Calculations on a (0 1 0)-oriented surface of magnesium lead tin selenide (MgPb$_{2}$SnSe$_{4}$) (space group C2/m) (4.2-Å-thick slab) with PET-MAD-S 1.6 (machine-learned potential) yield a surface energy γ of 0.21 J/m2.

With r²SCAN, we obtain for the (010) surface of Ru3Ga2Al (space group Cmmm) (6.3 Å film) an electronic density of states near the Fermi level (within about 0.2 eV) of 0.935 states/eV per atom.

With SOGGA11, we obtain for silver replacing silicon (next to 3 Co and 6 Ti) in titanium cobalt silicide (TiCoSi) (space group P$\bar{6}$2m) (sublattice concentration 1/9) (remark: doubtful: it includes the strain energy of another functional's geometry) an energy of substitution of 3.14 eV.

Calculations on strontium scandium oxide (Sr$_{2}$Sc$_{2}$O$_{5}$) (space group C2/m) with SevenNet-0 (machine-learned potential) yield an E$_{f}$ of -3.19 eV/atom.

Calculations on Y2GaGe2 (space group C2/m) with HSE06 yield an electronic density of states near the Fermi level (within about 0.4 eV) of 0.382 states/eV per atom.

With r²SCAN, we obtain for Hg2Zn5S6Te (space group R3m) an a-axis lattice constant of 3.978 Å and a c of 69.08 Å.

With r²SCAN, we obtain for a neutral W vacancy (site 3 of 3) in W3Mo (space group I4/mmm) (32-atom cell, W-rich) a ΔE$_{f}$ of 3.77 eV.

With MACE-MPA-0 (machine-learned potential), we obtain for copper replacing manganese in manganese rhodium antimonide (Mn$_{2}$Rh$_{3}$Sb) (space group P$\bar{3}$m1) (sublattice concentration 1/12) an energy of substitution of 0.27 eV.

With HSE06, we obtain for a neutral Ru-on-V antisite in VRu3Si2 (space group P4/mmm) (24-atom cell) an electronic density of states near the Fermi level (within about 0.4 eV) of 0.195 states/eV per atom, a spin polarization around the Fermi energy of 7.96 %, a net spin magnetisation per cell of 1.804 μB and a largest local magnetic moment (spin contribution) of 1.302 μB.

With rVV10, we obtain for UPTe(1 0 0) (space group I4/mmm) (8.0-Å-thick slab) (remark: doubtful: it includes the strain energy of another functional's geometry) a surface energy γ of 0.91 J/m2.

With PBEsol, we obtain for InSbTe$_{2}$(11$\bar{2}$0) (space group R3m) (10.7-Å-thick slab) an ionization potential (IP) of 4.13 eV.

Calculations on a (1 0 0)-oriented surface of Sr-La-In compound SrLa$_{5}$In$_{6}$ (space group Immm) (8.3-Å-thick slab) with MACE-MPA-0 (machine-learned potential) yield a surface energy γ of 0.65 J/m2.

With r²SCAN, we obtain for a (1 0 0)-oriented surface of calcium platinum germanide (Ca$_{2}$Pt$_{2}$Ge) (space group Fdd2) (4.9-Å-thick slab) a vacuum work function of 3.54 eV.

Calculations on a (10$\bar{1}$0)-oriented surface of Ti-Co compound Ti$_{5}$Co (space group P6$_{3}$/mmc) (4.7-Å-thick slab) with HSE06 yield a vacuum work function of 3.97 eV.

With PBEsol, we obtain for a neutral Ge vacancy in LaCoGe (space group P4/nmm) (24-atom cell, from the pure elements) a ΔE$_{f}$ of 3.47 eV.

With HSE06+D3, we obtain for a 2D form of InClBr$_{2}$ (space group C2) (2-layer stack) an ionization potential (IP) of 8.30 eV.